First-principles data

Formula  Case  Method  Remark  Initial-state O 1s core-level shift (CLS) from the mean O binding energy in the defect-free film [eV]
amorphous InGaZnO4 (cooled at 270 K/ps)  O atom (neighbours Ga at 1.85 Å (which has 4 O), Ga at 1.89 Å (4 O), In at 2.09 Å (5 O)), defect-free, quenched sample 6  r²SCAN  not checked against measurements; a learned potential made the glass  0.29